{"formula": "In3AlAs4", "sg": "P-43m", "xc": "r2SCAN+rVV10", "mean In on-site force constant [N/m]": 136, "mean Al on-site force constant [N/m]": 144, "mean As on-site force constant [N/m]": 158}
{"formula": "monoclinic Bi6ZrO8(PO4)2", "sg": "C2, no. 5", "xc": "r2SCAN meta-GGA", "elastic stiffness C46 [GPa]": 2.1}
{"formula": "Ba2NiMnClF7", "sg": "P21/m", "xc": "r2SCAN+U", "remark": "has imaginary modes", "largest imaginary phonon frequency [cm⁻¹]": -19, "maximum phonon frequency [cm⁻¹]": 514, "maximum ω_LO(Γ) [cm⁻¹]": 513}
{"formula": "monoclinic CoMnSeO6", "sg": "C2/c, no. 15", "case": "at 600 kelvin", "xc": "r2SCAN+U", "median mean free path of heat-carrying phonons [nm]": 19, "median phonon group velocity (heat-carrying modes) [km s⁻¹]": 4.1, "median relaxation time of heat-carrying phonons [ps]": 4.1}
{"formula": "monoclinic Pt3Si", "sg": "C2/m, no. 12", "xc": "r2SCAN meta-GGA", "lattice vibrational free energy at 50 K [meV per atom]": 29, "lattice vibrational free energy at 100 K [meV per atom]": 24, "lattice vibrational free energy at 200 K [meV per atom]": 2, "lattice vibrational free energy at 298 K [meV per atom]": -31, "lattice vibrational free energy at 600 K [meV per atom]": -175, "lattice vibrational free energy at 1000 K [meV per atom]": -425}
{"formula": "Cd2As3I", "sg": "C2/c", "case": "at 300 K", "xc": "r2SCAN+rVV10", "lattice thermal conductivity κ_L [W/(m K)]": 1.6, "k_L (no isotope scattering) [W/(m K)]": 1.6, "lattice thermal conductivity at a grain size of 100 nm [W/(m K)]": 1.0, "thermal diffusivity of the lattice [mm²/s]": 1.1, "heat capacity at constant volume (C_v) [MJ/(m³ K)]": 1.49, "heat-capacity-weighted anharmonic linewidth (% of frequency)": 2.2}
{"formula": "rhombohedral LaGaO3", "case": "free carriers (electrons)", "xc": "HSE06 + SOC", "absolute Seebeck coefficient S(T = 600 K) at doping level N = 1e+18 cm⁻³ [μV/K]": -486, "absolute Seebeck coefficient S(T = 600 K) at doping level N = 1e+19 cm⁻³ [μV/K]": -291, "absolute Seebeck coefficient S(T = 600 K) at doping level N = 1e+20 cm⁻³ [μV/K]": -119}
{"formula": "HfNF", "sg": "P21/c", "xc": "r2SCAN meta-GGA", "mean Hf on-site force constant [N/m]": 366, "mean N on-site force constant [N/m]": 308, "mean F on-site force constant [N/m]": 94}
{"formula": "mullite-type PbAlO(BO3)", "xc": "r2SCAN meta-GGA", "√⟨u_a²⟩ of Pb at 298 K [Å]": 0.087, "rms displacement of Pb along the b axis at 298 K [Å]": 0.084, "rms displacement of Pb along c at 298 K [Å]": 0.069, "√⟨u_a²⟩ of Al at 298 K [Å]": 0.079, "rms displacement of Al along the b axis at 298 K [Å]": 0.060, "rms displacement of Al along c at 298 K [Å]": 0.070}
{"formula": "FeWO4Cl", "sg": "P4/nmm", "xc": "r2SCAN+U+rVV10 and HSE06", "remark": "has imaginary modes", "highest polar LO phonon frequency [cm⁻¹]": 994}
{"formula": "monoclinic Fe(SO4)F", "sg": "C2/c, no. 15", "xc": "r2SCAN+U and HSE06", "low-frequency dielectric constant": 9.5}
{"formula": "InAsTe3", "sg": "P21/m", "xc": "HSE06 + SOC", "Seebeck coefficient at zero doping and 300 K with 1/τ(E) ∝ DOS(E) [μV/K]": -198, "Seebeck coefficient at zero doping and 600 K with 1/τ(E) ∝ DOS(E) [μV/K]": -123, "Seebeck coefficient at zero doping and 900 K with 1/τ(E) ∝ DOS(E) [μV/K]": -91}
{"formula": "hexagonal LiTaO2", "sg": "P6_3/mmc, no. 194", "case": "at 600 kelvin", "xc": "r2SCAN meta-GGA", "cubic anharmonicity of the forces at classical thermal amplitudes as a percentage of the harmonic term": 17, "percent of heat-carrying phonon scattering due to four-phonon processes": 15, "percentage contribution of tunneling to thermal conductivity": 2}
{"formula": "monoclinic BaWTeO5F2", "sg": "P2_1/c, no. 14", "case": "at 300 kelvin", "xc": "r2SCAN meta-GGA", "phonon frequency below which 50% of the heat is carried [cm⁻¹]": 37, "phonon frequency below which 90% of the heat is carried [cm⁻¹]": 356}
{"formula": "tetragonal KGdTe4", "sg": "P4/nbm, no. 125", "xc": "r2SCAN+rVV10", "closest Te–Te contact distance [Å]": 2.80, "first-neighbor distance r(Gd–Te) [Å]": 3.22, "first-neighbor distance r(K–Te) [Å]": 3.60}
{"formula": "rhombohedral AuRhS2", "sg": "R-3m, no. 166", "xc": "r2SCAN + SOC", "remark": "The undoped crystal's own electrons and holes change the coefficient by 10 μV/K or more up to 10¹⁸ per cm³ at 600 K and up to 10¹⁹ at 900 K, and the second set's often at heavier doping and lower temperature too. Those values, of which some even have their sign reversed, hang on the gap, and on giving electrons and holes the same relaxation time. r2SCAN usually makes a gap too narrow. HSE06 gives these bands a gap of 1.53 eV", "Seebeck coefficient at zero doping and 600 K with 1/τ(E) ∝ DOS(E) [μV/K]": -693, "Seebeck coefficient at zero doping and 900 K with 1/τ(E) ∝ DOS(E) [μV/K]": -464}
{"formula": "Ba3BiN", "sg": "P63/mmc", "xc": "r2SCAN+rVV10", "Δa/a (%) per 1% ΔV/V": 0.36, "axial strain ε_c (%) at a volume strain of 1%": 0.28}
{"formula": "monoclinic Cu2ZnSnSe3S", "sg": "Cm, no. 8", "xc": "r2SCAN meta-GGA", "mean Cu on-site force constant [N/m]": 63, "mean Zn on-site force constant [N/m]": 91, "mean Sn on-site force constant [N/m]": 177, "mean Se on-site force constant [N/m]": 131, "mean S on-site force constant [N/m]": 141}
{"formula": "rhombohedral TlInS2", "sg": "R-3m, no. 166", "xc": "r2SCAN + SOC", "remark": "The undoped crystal's own electrons and holes change the coefficient by 10 μV/K or more up to 10¹⁸ per cm³ at 900 K, and the second set's often at heavier doping and lower temperature too. Those values hang on the gap, and on giving electrons and holes the same relaxation time. r2SCAN usually makes a gap too narrow. HSE06 gives these bands a gap of 1.21 eV", "Seebeck coefficient at zero doping and 600 K with 1/τ(E) ∝ DOS(E) [μV/K]": -79, "Seebeck coefficient at zero doping and 900 K with 1/τ(E) ∝ DOS(E) [μV/K]": 0}
{"formula": "Zr4Sb2AsP", "sg": "P-3m1", "xc": "r2SCAN meta-GGA", "relative increase in electrical resistivity with temperature at 300 K [% per K]": 0.37, "electrical resistivity at 77 K [micro-ohm cm]": 5.1, "ρ_wire (8 nm, 300 K, best of three axes) [micro-ohm cm]": 68, "current-weighted carrier mean free path ℓ (300 K) [nm]": 12, "Drude scattering time τ at 300 K [fs]": 24, "electronic part of the thermal conductivity at 300 K derived from the electrical resistivity via the W–F law [W/(m K)]": 20}
{"formula": "fresnoite-type Rb2V3O8", "case": "at 300 kelvin", "xc": "r2SCAN+U", "median mean free path of heat-carrying phonons [nm]": 1.2, "median phonon group velocity (heat-carrying modes) [km s⁻¹]": 1.9, "median relaxation time of heat-carrying phonons [ps]": 0.66}
{"formula": "hexagonal La2O3", "sg": "P-3m1", "xc": "r2SCAN meta-GGA", "coefficient of thermal expansion (CTE) in the a direction at 300 K [×10⁻⁶ K⁻¹]": 10.8, "α_b (300 K) [×10⁻⁶ K⁻¹]": 10.8, "α_c(300 K) [×10⁻⁶ K⁻¹]": 17.9, "observed": "linear thermal expansion coefficient 12 10⁻⁶/K (298 to 1273 K), linear thermal expansion coefficient 11.9 10⁻⁶/K (298 to 1053 K)"}
{"formula": "monoclinic Lu2GeO5", "sg": "C2/c, no. 15", "xc": "r2SCAN meta-GGA", "low-frequency dielectric constant": 11.7}
{"formula": "defect chalcopyrite CdGa2Te4", "sg": "I-4, no. 82", "xc": "r2SCAN + SOC", "undoped a-axis Seebeck coefficient at 900 K [μV/K]": -263, "c-axis Seebeck coefficient α_c (undoped, T = 900 K) [μV/K]": -140}
{"formula": "trigonal K2TcF6", "sg": "P-3m1, no. 164", "xc": "r2SCAN and HSE06", "ion-clamped dielectric constant": 2.21, "ε_ion": 4.44, "refractive index": 1.49, "birefringence": 0.023, "below-gap reflectance": 0.038, "α_el [Å³ per formula unit]": 9.15}
{"formula": "tetragonal NbP", "sg": "I4_1md, no. 109", "case": "at 300 kelvin", "xc": "r2SCAN meta-GGA", "median mean free path of heat-carrying phonons [nm]": 140, "median phonon group velocity (heat-carrying modes) [km s⁻¹]": 3.9, "median relaxation time of heat-carrying phonons [ps]": 33}
{"formula": "AgAl5Te8", "sg": "P-42m", "xc": "r2SCAN + SOC", "remark": "The undoped crystal's own electrons and holes change the coefficient by 10 μV/K or more up to 10¹⁸ per cm³ at 900 K, and the second set's often at heavier doping and lower temperature too. Those values hang on the gap, and on giving electrons and holes the same relaxation time. r2SCAN usually makes a gap too narrow. HSE06 gives these bands a gap of 1.63 eV", "electrical conductivity per relaxation time σ/τ of the undoped material at 900 K [×10¹⁸ per Ω m s]": 0.0058}
{"formula": "rhombohedral CsICl2", "sg": "R-3m, no. 166", "case": "free carriers (electrons)", "xc": "r2SCAN + SOC", "absolute Seebeck coefficient S(T = 300 K) at doping level N = 1e+18 cm⁻³ [μV/K]": -656, "absolute Seebeck coefficient S(T = 300 K) at doping level N = 1e+19 cm⁻³ [μV/K]": -459, "absolute Seebeck coefficient S(T = 300 K) at doping level N = 1e+20 cm⁻³ [μV/K]": -270, "absolute Seebeck coefficient S(T = 300 K) at doping level N = 1e+21 cm⁻³ [μV/K]": -132}
{"formula": "tetragonal V2Co2GaSb", "sg": "I-42d, no. 122", "case": "at 300 kelvin", "xc": "r2SCAN meta-GGA", "cubic anharmonicity of the forces at classical thermal amplitudes as a percentage of the harmonic term": 13, "percent of heat-carrying phonon scattering due to four-phonon processes": 3, "percentage contribution of tunneling to thermal conductivity": 2}
{"formula": "melilite-type Pr2Be2GeO7", "case": "at 600 kelvin", "xc": "r2SCAN meta-GGA", "cubic anharmonicity of the forces at classical thermal amplitudes as a percentage of the harmonic term": 22, "percent of heat-carrying phonon scattering due to four-phonon processes": 8, "percentage contribution of tunneling to thermal conductivity": 15}
{"formula": "Pd3P", "sg": "Pnma", "xc": "r2SCAN meta-GGA", "first-neighbor distance r(Pd–P) [Å]": 2.31}
{"formula": "orthorhombic TlGeS2", "sg": "Pnma, no. 62", "xc": "r2SCAN+rVV10", "mean Tl on-site force constant [N/m]": 26, "mean Ge on-site force constant [N/m]": 198, "mean S on-site force constant [N/m]": 118}